r²SCAN run on Cd3Mg2Se3Te2 [R3m], [0001] axis strained uniaxially by -1.2% finished: energy relative to the unstrained cell = 0.767 meV/atom, uniaxial stress, positive in tension = -0.670 GPa
SCAN run on Al2PAs [R3m], biaxial ε∥ = +2.25%, (0001) plane finished: energy relative to the unstrained cell = 12.27 meV/atom, mean in-plane stress, positive in tension = 3.933 GPa
PET-MAD-S 1.6 (machine-learned potential) run on AuAgPt2 [P2/m], biaxial ε∥ = -1%, (001) plane finished: energy relative to the unstrained cell = 3.318 meV/atom, mean in-plane stress, positive in tension = -3.473 GPa
AM05 run on zinc-blende SiGe [F-43m], biaxial ε∥ = +2%, (110) plane finished: energy relative to the unstrained cell = 9.423 meV/atom, mean in-plane stress, positive in tension = 3.373 GPa
PBEsol run on PtTiSi [F-43m], biaxial ε∥ = +3%, (110) plane finished: energy relative to the unstrained cell = 26.00 meV/atom, mean in-plane stress, positive in tension = 8.188 GPa
AM05 run on Ba2H3Br [P-3m1], +4.5% shear strain between [11-20] and [1-100] finished: energy relative to the unstrained cell = 2.743 meV/atom, shear stress = 0.915 GPa
LDA run on CuHg2GaTe3S [Cm], +3.6% biaxial strain in the (001) plane finished: energy relative to the unstrained cell = 11.57 meV/atom, mean in-plane stress, positive in tension = 1.800 GPa
PET-OMat-S (machine-learned potential) run on CoTiGe [P-62m], uniaxial [11-20] strain of -3.6%, laterally clamped finished: energy relative to the unstrained cell = 15.48 meV/atom, uniaxial stress, positive in tension = -10.36 GPa
MACE-MPA-0 (machine-learned potential) run on BaCaSr4In2O2 [I4/mmm], +3.38% shear strain between [001] and [100] finished: energy relative to the unstrained cell = 3.368 meV/atom, shear stress = 1.112 GPa
PET-OMat-S (machine-learned potential) run on zinc-blende ZnS [F-43m], +1% biaxial strain in the (111) plane, other dimensions held finished: energy relative to the unstrained cell = 2.100 meV/atom, mean in-plane stress, positive in tension = 1.627 GPa
r²SCAN run on Ta2SrBa3O9 [P-3m1], biaxial ε∥ = -1%, (0001) plane finished: energy relative to the unstrained cell = 1.964 meV/atom, mean in-plane stress, positive in tension = -2.035 GPa
PET-OMat-S (machine-learned potential) run on InGaPSb [R3m], +1.2% uniaxial strain along [0001] finished: energy relative to the unstrained cell = 1.045 meV/atom, uniaxial stress, positive in tension = 0.998 GPa
PET-MAD-S 1.6 (machine-learned potential) run on Sn2CdZnP2As2 [C2], [001] axis strained uniaxially by +3% finished: energy relative to the unstrained cell = 3.658 meV/atom, uniaxial stress, positive in tension = 1.593 GPa
rVV10 run on Bi2S2Te [C2/m], -0.75% uniaxial strain along [100] (remark: doubtful: it relaxed to a cell whose proportions differ from the given one's by over 8%) finished: energy relative to the unstrained cell = 0.271 meV/atom, uniaxial stress, positive in tension = -0.394 GPa
PET-OMAD-S+D3(BJ) (machine-learned potential) run on GaIn5Se3S3 [P3m1], biaxial ε∥ = +1.5%, (0001) plane finished: energy relative to the unstrained cell = 3.211 meV/atom, mean in-plane stress, positive in tension = 1.326 GPa
r²SCAN run on MoZn3O6 [R3], (0001)-plane biaxial strain: +2%, cell clamped out of plane finished: energy relative to the unstrained cell = 6.031 meV/atom, mean in-plane stress, positive in tension = 3.741 GPa